Computed values

MgHg3STe3 (Amm2, no. 38) | DFT (r2SCAN) | elastic Debye temperature: 146.6 K
BaSr2Fe2SnO9 (P-3m1) | DFT (PBEsol) | elastic Debye temperature: 533.1 K
Ti-Co-Pd compound Ti2CoPd (Cmmm, no. 65) | DFT (PBEsol) | elastic Debye temperature: 342.5 K
Ca3MgS2O2 (Cmmm, no. 65) | DFT (r2SCAN) | elastic Debye temperature: 546.6 K